Calculated properties

Compound, Space group, Case, Functional, Remark, Result, experiment
(110) CuInSn surface, "F-43m, no. 216", 13.4 Å film, DFT-r2SCAN, -, avg. NN distance rNN 2.698 Å; extent of the slab's atomic coordinates along the surface normal 11.40 Å; closest atom–atom distance 2.621 Å, -
Pb4S3Se, "P-1, no. 2", -, DD-PBE0, -, calculated widest DOS gap near the Fermi level EF 0.682 eV; calculated HOMO-LUMO gap 0.682 eV, -
Ti2TaSn, "P4/mmm, no. 123", "neutral Ta-on-Ti antisite defect (Ta_Ti), 32-atom cell", LAK, -, density of states within about 0.4 eV of the Fermi energy 0.694 states/eV per atom, -
GeBi4Te7, P-3m1, "Ir substituting for Bi (site 2 of 2), 1 in 12", DFT-HSE06, doubtful: it includes the strain energy of another functional's geometry, substitution energy E_sub 0.38 eV, -
CaGeN, "P4/nmm, no. 129", "neutral Ge vacancy (V_Ge), 24-atom cell, from the pure elements", DFT-HSE06, doubtful: it includes the strain energy of another functional's geometry, defect formation enthalpy ΔHf 2.06 eV, -
Ta3Pt4, -, "(110) film, about 7 Å thick", DFT-HSE06, -, work function Φ 4.84 eV, -
(110) Y2SbTe surface, "P4/mmm, no. 123", 12.2 Å film, DFT-PBEsol, doubtful, density of states within about 0.2 eV of the Fermi energy 0.338 states/eV per atom, -
Mo2S2SeTe, -, "I-for-S substitution (I_S) (site 1 of 2) in a sheet, 1 in 12", DFT (LDA), doubtful, work function Φ 3.81 eV, -
A-type lanthana, -, "Si-for-O substitution (Si_O) (6-fold site), 1 in 18", BLYP, -, calculated widest DOS gap near the Fermi level EF 1.157 eV; calculated HOMO-LUMO gap 0.000 eV, "undoped La2O3 (hexagonal, P-3m1): band gap 5.8 eV"
Mg3NiIn3Ge2, "P31m, no. 157", "neutral Ge-on-Mg antisite defect (Ge_Mg), 27-atom cell, from the pure elements", GAM, doubtful: it includes the strain energy of another functional's geometry, defect formation enthalpy ΔHf 0.28 eV, -
(100) LaZnSi surface, "I-4m2, no. 119", 6.3 Å film, HISS+SOC, doubtful: it includes the strain energy of another functional's geometry, surface energy per unit area 1.35 J m⁻², -
Y2Zr2N3, "P-1, no. 2", "neutral N vacancy (V_N) (next to 3 Y and 3 Zr), 35-atom cell", DFT (LDA), -, density of states within about 0.4 eV of the Fermi energy 0.469 states/eV per atom, -